[DD-PBE0 on HSE06 geometries] w-AlN, V_N–Hf_Al, charge -1, spin 1/2, about C1 symmetry, nucleus: Al with 3 N at 1.92 to 1.95 Å, 2.76 Å from the atom with the most spin (remark: the isotropic part lacks core polarization): ²⁷Al Fermi contact coupling A_iso = -45.1 MHz, ²⁷Al dipolar hyperfine coupling b (A∥ = a_iso + 2b) = 2.81 MHz
[HSE06] α-Al2O3, Zr_Al–Zn_Al, charge -1, spin 1/2, about C1 symmetry, nucleus: Al with 6 O at 1.85 to 2.01 Å, 3.52 Å from the atom with the most spin (remark: the isotropic part lacks core polarization): ²⁷Al Fermi contact coupling A_iso = 23.3 MHz, ²⁷Al dipolar hyperfine coupling b (A∥ = a_iso + 2b) = 1.33 MHz
[r2SCAN on HSE06 geometries] monoclinic HfO2 in P21/c, Sc_Hf–Al_Hf, charge -1, spin 1/2, about C1 symmetry, nucleus: Al with 6 O at 1.84 to 2.18 Å, part of the defect, 1.87 Å from the atom with the most spin (remark: this charge is never the stable one; the isotropic part lacks core polarization): ²⁷Al Fermi contact coupling A_iso = -15.4 MHz, ²⁷Al dipolar hyperfine coupling b (A∥ = a_iso + 2b) = 0.83 MHz
[r2SCAN on HSE06 geometries] hexagonal BN, B_N–Al_B, at the measured lattice, charge +1, spin 1/2, about Cs symmetry, nucleus: Al with 3 N at 1.77 to 1.99 Å, part of the defect, 2.19 Å from the atom with the most spin (remark: the isotropic part lacks core polarization): ²⁷Al Fermi contact coupling A_iso = 164 MHz, ²⁷Al dipolar hyperfine coupling b (A∥ = a_iso + 2b) = 16.2 MHz